DFT results

[rev-vdW-DF2] solid Ga(py)I3, molecular crystal, space group P-1, 2 formula units per primitive cell: average length of the Ga–I bonds = 2.553 Å, average length of the Ga–N bonds = 2.030 Å, shortest intermolecular I···C distance = 3.58 Å, shortest intermolecular I···H distance = 3.05 Å, intermolecular d_min(I···I) = 4.01 Å